Computed values

formula & system & functional & remark & conduction-band offset from the electrode Fermi level (P away from the interface) [eV] & conduction-band offset from the electrode Fermi level (P toward the interface) [eV] & Φ_p (P pointing away from the interface) [eV] & hole Schottky barrier height with polarization pointing toward the interface [eV] \\
\hline
SrRuO₃/t-BaTiO₃ (P4mm)/SrRuO₃ (001) junction with RuO₂-terminated electrodes at zero bias (short circuit) & 9 cation planes thick, ending in BaO, cubic perovskite SrRuO3 strained to fit the film, abrupt single-domain model, polarity named as it started & PBEsol with a finer k-mesh on r2SCAN+rVV10 geometries & the same calculation in HSE06 missed its lab check; the film is so thin that its interfaces distort its middle; the film lost most of its polarization as it relaxed & 0.47 & 0.41 & 1.31 & 1.37 \\
wurtzite Al₀.₆₇Sc₀.₃₃N(0001) capacitor with short-circuited Pt(111) electrodes & 8 cation planes thick, ordered alloy with zigzag chains of the rarer cation, fcc Pt strained to fit the film, abrupt single-domain model, with 1/3 N removed and 1/3 O added for each outermost cation at its top interface, polarized away from the top interface & PBEsol with a finer k-mesh on r2SCAN+rVV10 geometries & the same calculation in HSE06 missed its lab check & 1.69 & 1.87 & 1.17 & 1.00 \\
SrRuO₃/t-PbTiO₃ (P4mm)/SrRuO₃ (001) junction with SrO-terminated electrodes at zero bias (short circuit) & 17 cation planes thick, ending in TiO2, cubic perovskite SrRuO3 strained to fit the film, abrupt single-domain model, with Hf in place of all the outermost cations at its top interface, polarized away from the top interface & r2SCAN+rVV10 & the same calculation in HSE06 missed its lab check; sensitive to spin; carriers spilled into the film in r2SCAN+rVV10, so barriers and fields reflect a pinned band edge, not the interface & 1.04 & -0.38 & 0.93 & 2.35 \\
a shorted capacitor of polar (Pca21) Hf0.5Zr0.5O2 (001) between Mo(110) electrodes & 8 cation planes thick, ordered alloy, bcc Mo strained to fit the film, abrupt single-domain model, polarization counted from cubic fluorite, with 1/2 O removed and 1/2 N added for each outermost cation at its top interface, polarized toward the top interface & PBEsol with a finer k-mesh on r2SCAN+rVV10 geometries & the same calculation in HSE06 missed its lab check & 1.40 & 1.15 & 2.66 & 2.91 \\